We ran DFT-r2SCAN on Ti6MnP2 (P-62m) and found that its shear elastic modulus is 85.9 GPa, its modulus of elasticity is 215 GPa, its Poisson's ratio is 0.25, its ρ is 4.98 g cm⁻³, its bulk modulus −V(∂P/∂V) is 139 GPa and its universal anisotropic index is 0.23.